Simulation summary

Compound & Symmetry & Functional & Volume [Å³ per atom] \\
\hline
Sc$_{4}$Bi$_{3}$Te & Cmmm, no. 65 & r²SCAN+rVV10 & 26 \\
Li$_{2}$GaRhTi$_{2}$O$_{8}$ & P4$_{3}$2$_{1}$2, no. 96 & DFT-r2SCAN & 10 \\
La$_{6}$NpTa$_{17}$O$_{54}$ & P$\bar{1}$, no. 2 & DFT-r2SCAN & 13 \\
Ba$_{2}$NiGe$_{2}$ & Pbcm, no. 57 & DFT-r2SCAN & 30 \\
Er$_{3}$Ru$_{2}$Ge$_{2}$Si & Cmcm, no. 63 & DFT-r2SCAN & 19 \\
AgCuMg4In2S8 & Pm & DFT-r2SCAN & 23 \\
AcTaO$_{4}$ & Pnma, no. 62 & DFT-HSE06 & 15 \\
ordered Cs$_{0.5}$Na$_{0.5}$CaReO$_{5}$ & P4/nmm, no. 129 & DFT-r2SCAN & 18 \\
Ta$_{2}$Nb$_{2}$Ni$_{2}$Pt$_{3}$ & Cmmm, no. 65 & DFT-r2SCAN & 15 \\
vanadium(II) phosphate & Cmce, no. 64 & r²SCAN+U & 10 \\
CoMn$_{3}$MoN$_{5}$ & P6$_{3}$mc, no. 186 & DFT-r2SCAN & 9 \\
SrAlSi$_{5}$O$_{2}$N$_{7}$ & P1, no. 1 & DFT-r2SCAN & 12 \\